Simulation summary

Calculations on the reaction CH3C(CH2)CH2* → tmm* + H* on Mo/N-terminated β-Mo2N(001) (tmm: trimethylenemethane) with harmonic transition-state theory on rev-vdW-DF2 (remark: this method missed its lab check on barriers; the program warned about an electronic state) yield a log10 of the backward rate constant in site⁻¹ s⁻¹ at 300 °C and unit coverages of 5.3.
Calculations on [MnF(H2O)5]²⁺(aq) ⇌ [MnF(OH)(H2O)4]⁺(aq) + H⁺(aq) with r2SCAN-D4/SMD//B3LYP-D4 with no outer waters and a literature proton hydration energy (remark: the same calculation in ωB97M-V/SMD missed its lab check; the method's mean absolute error on like measurements is 4.0 log units) yield a pKa (25 °C) of -6.2.
With B2GP-PLYP-D3(BJ)//ωB97X-D3(BJ), we obtain for the gas-phase dissociative electron attachment e⁻ + YH(NHMe)2 → YH(NHMe) + NHMe⁻ (remark: not checked against measurements) a reaction threshold energy from thermochemistry at 0 K of 3.56 eV.
Calculations on substitutional Mn on the Si site (Mn_Si) in beta-Si3N4 (charge +1, spin 1, about Cs symmetry, nucleus: Si with 4 N at 1.72 to 1.77 Å, 3.11 Å from the atom with the most spin, mean of 2 alike) with HSE06 (remark: the isotropic part lacks core polarization) yield an eigenvalue of A(²⁹Si) closest to zero of -5.14 MHz, a ²⁹Si hyperfine parameter A2 (principal values ordered by magnitude) of -5.23 MHz and a ²⁹Si HF tensor principal value Aii (largest in magnitude) of -8.20 MHz.
With rev-vdW-DF2, we obtain for Br in place of one Cu atom 1.8 Å below the Cu(100) surface (remark: metastable, as the impurity lies over 1 eV lower away from the site) a z(Br) − z(top atoms of clean surface) of -1.60 Å, a Br displacement from the ideal lattice site of 0.15 Å, a distance between Br and the closest Cu atom of 2.61 Å, a partial charge on Br from Bader analysis of -0.38 e and a greatest distance moved by a host atom of 0.28 Å.
With ωB97M(2)//PBE0-D3(BJ), we obtain for the gas-phase reaction SiH2I2 + NH3 → SiH2I(NH2) + HI a reaction enthalpy at 298 K of 16.2 kJ/mol.
Calculations on rutile TiO2 with 2 La for Ti and 1 W for Ti in 8 formula units (lowest arrangement found, stress-free, space group P1) with r2SCAN+rVV10 (remark: not checked against measurements; the rutile cell is partly reconstructed) yield an average bond length dav of La of 2.484 Å, a min. La bond length of 2.369 Å, an effective coordination number (ECoN) of La of 6.8, a greatest distance of any La atom from its ideal site of 0.63 Å, an average bond length dav of Ti of 1.877 Å and a min. Ti bond length of 1.727 Å.
Calculations on substitutional Sb on the Ga sublattice at an anti-phase boundary on (110) in GaSb in F-43m (in the q = 0 charge state) with PBEsol on rescaled r2SCAN geometries (VASP) (remark: not checked against measurements; the reference site may not be converged) yield an E_seg at the site nearest the fault plane, negative for binding of -0.157 eV.
With r²SCAN, we obtain for an O atom (bonded to 2 Ga and 1 Zn; 3.35 Å from the defect) at an O vacancy holding one H (charge -1; as H on metal; the missing O was bonded to 1 In, 1 Ga and 2 Zn; nearest metals Ga at 2.0 Å, In at 2.1 Å, Zn at 2.3 Å, Zn at 2.4 Å and In at 3.6 Å) in amorphous InGaZnO4 (remark: not checked against measurements; a learned potential made the glass; it may ionize in a larger cell; metals trap two of the electrons, and in HSE06 such forms are almost never as stable as charge +1; without the cell's charged background, about 0.2 eV higher per unit of positive charge; with the core hole its sign may differ) an O 1s BE shift (initial state only) vs. mean O BE of the defect-free film of -0.28 eV and an O 1s binding energy shift without final-state effects, relative to the same atom in the absence of the defect of -0.26 eV.
Calculations on the reaction Al-O + HF → Al-F + H-O of one molecule with one Al-O bond in a-HfAl2O5 (one scissile bond of 1.8 Å selected for a low-lying transition state, with 4 O around the target Al and 3 Al around the leaving O, whose other bonds are at 120° and 131° to it) with PBE0-D3(BJ) on r2SCAN+rVV10 geometries (remark: a learned potential made the glass) yield a calculated Γ-point band gap of the cell before the molecule is introduced of 6.58 eV.
Calculations on MoOCl4(a) → MoOCl3(a) + Cl(a) on the Mo(110) surface with a preadsorbed oxygen density of 5.3 atoms/nm² (surface cell area 1.12 nm²) with RPBE//rev-vdW-DF2 (remark: the layer rearranges into a higher form than its reference, and a lower one may exist; an adsorbed state may be short-lived; it may split as it lands; the top lies below the separated reactants or products) yield an Ea from the adsorbed reactant of -0.01 eV.
Calculations on the reaction O-H* + Ru(tmm)(CO)3 → O-Ru(CO)3(tmm·H)* (Ru(tmm)(CO)3 = tricarbonyl(trimethylenemethane)ruthenium) at a full inhibitor layer of (dimethylamino)trimethylsilane (bound by SiMe3(NMe2) + H* → SiC3H9* + C2H7N; 3.0 per nm²), less one molecule per cell, on hydroxylated monoclinic ZrO2(-111), with 4.5 bridging OH per nm² (1.33 nm² cell, gas at 10 Pa) with transition-state theory on rev-vdW-DF2//r2SCAN+rVV10 (remark: not checked against measurements; the product can fall back, so it assumes a further step that takes 1 s; with estimated vibrations) yield a log10 of the net rate per site in s⁻¹ at 150 °C, ignoring competing reactions of -16.7, a log10 of the net rate per site in s⁻¹ at 250 °C, ignoring competing reactions of -16.1 and a log10 of the net rate per site in s⁻¹ at 350 °C, ignoring competing reactions of -15.7.
Calculations on wurtzite AlN co-doped with Zn (25% of cation sites) and Zr (25% of cation sites) (fully relaxed, one Al24Zn12Zr12N48 SQS, lowest unconstrained polarization switching pathway found for 48 f.u.) with HSE06 on r2SCAN+rVV10 geometries yield a calculated Eg (at the transition state) of 2.75 eV.
With ωB97M-V/SMD//B3LYP-D4 with 12 explicit outer waters, we obtain for aqueous [Bi(C3H4N2)(OH)(H2O)4]²⁺ (pentagonal pyramidal, singlet, ligand bound by 1 ring N, protonated at ring N; ligand, in any protonation state: pyrazole) a total charge on the outer waters from IAO population analysis of 0.46 e.
Calculations on wurtzite GaN with Sc on 41.7% of the cation sites ((0001) film at +1% biaxial strain, one quasi-random Ga28Sc20N48 cell, uniform polarization reversal through the layered hexagonal structure) with r2SCAN+rVV10 yield a transition-state volume per cation of 23.10 Å³, an axial ratio c/a at the transition state of 1.399 and a calculated Eg (at the transition state) of 2.14 eV.
With CCSD(T)//ωB97X-D3(BJ), we obtain for the gas-phase dissociative ionization e⁻ + AlCl(OEt) → Al(OEt) + Cl⁺ + 2 e⁻ (remark: not checked against measurements) a reaction threshold energy from thermochemistry at 0 K of 15.84 eV.